Task: estimate the DFT (PBE) result for ordered Ba0.5Ca0.5HfO3 (space group P4/mmm, no. 123) (remark: doubtful: it includes the strain energy of another functional's geometry).
Answer: formation energy per atom -3.36 eV per atom

Task: estimate the SevenNet-0 (machine-learned potential) result for γ-germanium nitride.
Answer: formation energy per atom -0.01 eV per atom
In experiments on Ge3N4 (phase not stated), the formation enthalpy is -68.2 kJ/mol (298 K).

Q: What does DFT (PBEsol) give for a sheet of TiPO3?
A: The formation energy per atom is -2.07 eV per atom.

Q: What does PET-OMat-S+D3(BJ) (machine-learned potential) give for ordered Ta0.5Nb0.5Bi (space group C2, no. 5)?
A: The formation energy per atom is 0.46 eV per atom.